Computed values

r2SCAN gives Mn₄SnSe₈ in #216 a shear modulus of 17 GPa and a Young's modulus of 45 GPa.
r²SCAN+rVV10, against HSE06's band edges predicts that hydrogen at an interstitial site in chalcopyrite CuAlTe₂ has a defect's donor level, below the conduction-band bottom of 1.76 eV, a defect's acceptor level, above the valence-band top of 0.50 eV, a defect's deepest level, from the nearer band edge of 0.50 eV and a formation energy of interstitial H⁺ at the valence-band top of 1.41 eV.
r2SCAN gives V₂W₃Hg in #129 a density of 14.77 g/cm³, an energy above competing phases of 106 meV/atom, a cohesive energy of 5.59 eV/atom and a states at Fermi level of 0.56 per eV per atom.
r2SCAN gives Zn₃Ti₂O₇ in #36 a net magnetic moment of 0.00 μB per atom.